compound  symmetry  functional  G-modulus [GPa]  Young's modulus E [GPa]  Poisson's ratio ν  ρ [g/cm³]  bulk modulus (K) [GPa]  universal anisotropy
ZrRu5Ga4  #123  r2SCAN  96.3  251  0.30  10.2  214  0.02